{"formula": "Ga1 Mg1 N3 Zn2", "sg": "R3m", "xc": "AFQMC on the volume (against r2SCAN)", "AFQMC volume correction [%]": 1.0}
{"formula": "ordered Sr0.5Ca0.5S", "sg": "I41/amd", "xc": "AFQMC on the volume (against r2SCAN)", "AFQMC volume correction [%]": -1.3}
{"formula": "Be1 N2 W1", "sg": "P63mc", "xc": "AFQMC on the volume (against r2SCAN)", "AFQMC volume correction [%]": -0.7}
{"formula": "MoN2", "sg": "P-6m2", "xc": "AFQMC on the volume (against r2SCAN)", "AFQMC volume correction [%]": -4.1}